DFT results

1. Si3N4, N knock-on, β-Si3N4 structure, on a threefold axis, bonded to 3 Si, 182-atom cell at 0 K, kicked along [-0.81 1 -0.19 -0.42], 18° from pointing at a bonded neighbour, on a line that passes 0.6 Å from the Si atom 1.6 Å ahead, one trajectory after a recoil of 32.6 eV: r2SCAN molecular dynamics primary knock-on atom (PKA) kinetic energy Ek at a simulation time of 26.92 fs 3.61 eV, primary knock-on atom (PKA) kinetic energy Ek at a simulation time of 38.41 fs 1.11 eV, primary knock-on atom (PKA) kinetic energy Ek at a simulation time of 57.92 fs 1.06 eV, primary knock-on atom (PKA) kinetic energy Ek at a simulation time of 87.71 fs 0.82 eV, primary knock-on atom (PKA) kinetic energy Ek at a simulation time of 130.21 fs 0.17 eV, primary knock-on atom (PKA) kinetic energy Ek at a simulation time of 197.01 fs 0.06 eV
2. cubic Ge in Fd-3m, #227, Ge knock-on, 144-atom simulation box at 0 K, one trajectory at recoil energy 13.1 eV, 4 bonded Ge neighbours, knock-on along [-1 -0.48 0.9] at 16° to the direction towards one of them, Ge atom 2.4 Å forward along the recoil axis and 0.7 Å off it: r2SCAN molecular dynamics primary knock-on atom (PKA) kinetic energy Ek at a simulation time of 59.84 fs 1.06 eV, primary knock-on atom (PKA) kinetic energy Ek at a simulation time of 91.49 fs 0.32 eV, primary knock-on atom (PKA) kinetic energy Ek at a simulation time of 134.33 fs 0.05 eV, primary knock-on atom (PKA) kinetic energy Ek at a simulation time of 201.83 fs 0.27 eV, primary knock-on atom (PKA) kinetic energy Ek at a simulation time of 301.31 fs 0.57 eV, primary knock-on atom (PKA) kinetic energy Ek at a simulation time of 443.45 fs 0.03 eV
3. cubic C in Fd-3m, #227, C knock-on, single 32.6 eV recoil event, 4 C nearest neighbours, 184-atom supercell at 0 K, initial velocity ~3° from [100] and 52° from the vector to one of those neighbours, aimed to miss the C atom 3.5 Å ahead by 0.2 Å: r2SCAN molecular dynamics primary knock-on atom (PKA) kinetic energy Ek at a simulation time of 2.46 fs 26.56 eV, primary knock-on atom (PKA) kinetic energy Ek at a simulation time of 3.47 fs 22.58 eV, primary knock-on atom (PKA) kinetic energy Ek at a simulation time of 5.11 fs 17.26 eV, primary knock-on atom (PKA) kinetic energy Ek at a simulation time of 7.64 fs 12.95 eV, primary knock-on atom (PKA) kinetic energy Ek at a simulation time of 10.6 fs 7.77 eV, primary knock-on atom (PKA) kinetic energy Ek at a simulation time of 16.59 fs 1.19 eV
4. cubic MgO in Fm-3m, #225, Mg knock-on, 184-atom simulation box at 0 K, one trajectory at recoil energy 81 eV, 6 bonded O neighbours, knock-on along [-1 -0.15 0.14] at 12° to the direction towards one of them, O atom 2.0 Å forward along the recoil axis and 0.4 Å off it: r2SCAN molecular dynamics primary knock-on atom (PKA) kinetic energy Ek at a simulation time of 386.69 fs 0.36 eV, primary knock-on atom (PKA) kinetic energy Ek at a simulation time of 577.93 fs 0.02 eV
5. cubic ordered Si0.5Ge0.5 in F-43m, #216, Si knock-on, single 15.7 eV recoil event, 4 Ge nearest neighbours, 144-atom supercell at 0 K, initial velocity ~3° from [111] and 3° from the vector to one of those neighbours, aimed to miss the Ge atom 2.4 Å ahead by 0.1 Å: r2SCAN molecular dynamics primary knock-on atom (PKA) kinetic energy Ek at a simulation time of 37.57 fs 4.10 eV, primary knock-on atom (PKA) kinetic energy Ek at a simulation time of 55.49 fs 3.18 eV, primary knock-on atom (PKA) kinetic energy Ek at a simulation time of 84.36 fs 0.86 eV, primary knock-on atom (PKA) kinetic energy Ek at a simulation time of 123.77 fs 0.52 eV, primary knock-on atom (PKA) kinetic energy Ek at a simulation time of 185.4 fs 3.15 eV, primary knock-on atom (PKA) kinetic energy Ek at a simulation time of 278.72 fs 0.28 eV
6. cubic Si in Fd-3m, #227, Si knock-on, single 11.9 eV recoil event, 4 Si nearest neighbours, 144-atom supercell at 0 K, initial velocity ~3° from [-2-1-1] and 59° from the vector to one of those neighbours, aimed to miss the Si atom 4.4 Å ahead by 0.8 Å: r2SCAN molecular dynamics primary knock-on atom (PKA) kinetic energy Ek at a simulation time of 3.75 fs 11.28 eV, primary knock-on atom (PKA) kinetic energy Ek at a simulation time of 5.03 fs 10.88 eV, primary knock-on atom (PKA) kinetic energy Ek at a simulation time of 7.66 fs 9.95 eV, primary knock-on atom (PKA) kinetic energy Ek at a simulation time of 11.84 fs 8.63 eV, primary knock-on atom (PKA) kinetic energy Ek at a simulation time of 16.32 fs 7.66 eV, primary knock-on atom (PKA) kinetic energy Ek at a simulation time of 24.39 fs 6.11 eV
7. HfO2, O knock-on, monoclinic baddeleyite structure, axes a < b < c, β = 99°, bonded to 3 Hf, 192-atom cell at 0 K, kicked about 3° off the line of one of its bonds, towards that neighbour, 3° from pointing at a bonded neighbour, 68° from the c axis, on a line that passes 0.1 Å from the Hf atom 2.0 Å ahead, one trajectory after a recoil of 35.7 eV: r2SCAN molecular dynamics (remark: the pseudopotentials are a few % off in the closest collision) primary knock-on atom (PKA) kinetic energy Ek at a simulation time of 2.71 fs 28.76 eV, primary knock-on atom (PKA) kinetic energy Ek at a simulation time of 3.82 fs 17.77 eV, primary knock-on atom (PKA) kinetic energy Ek at a simulation time of 5.66 fs 0.37 eV, primary knock-on atom (PKA) kinetic energy Ek at a simulation time of 8.57 fs 20.50 eV, primary knock-on atom (PKA) kinetic energy Ek at a simulation time of 12.55 fs 24.83 eV, primary knock-on atom (PKA) kinetic energy Ek at a simulation time of 18.55 fs 13.23 eV
8. hexagonal SiC in P63mc, #186, C knock-on, 4H polytype, on one of the polytype's inequivalent sites, bonded to 4 Si, 192-atom cell at 0 K, kicked about 3° off [11-20], 36° from pointing at a bonded neighbour, on a line that passes 0.2 Å from the C atom 3.1 Å ahead, one trajectory after a recoil of 20.6 eV: r2SCAN molecular dynamics primary knock-on atom (PKA) kinetic energy Ek at a simulation time of 271.43 fs 0.12 eV
9. Al2O3, Al knock-on, structure: corundum, PKA coordination: 6 O, cell: 190 atoms, temperature: 0 K, recoil angle to a bond axis: ~3° (away from that neighbor), angle from head-on to a bonded neighbor: 14°, angle to c axis: 61°, impact parameter: 0.5 Å (O atom 1.9 Å ahead), recoil energy: 29.7 eV, one trajectory: r2SCAN molecular dynamics primary knock-on atom (PKA) kinetic energy Ek at a simulation time of 37.24 fs 0.14 eV, primary knock-on atom (PKA) kinetic energy Ek at a simulation time of 55.49 fs 0.24 eV, primary knock-on atom (PKA) kinetic energy Ek at a simulation time of 81.74 fs 0.34 eV, primary knock-on atom (PKA) kinetic energy Ek at a simulation time of 120.12 fs 2.38 eV, primary knock-on atom (PKA) kinetic energy Ek at a simulation time of 181.27 fs 0.28 eV, primary knock-on atom (PKA) kinetic energy Ek at a simulation time of 270.56 fs 0.03 eV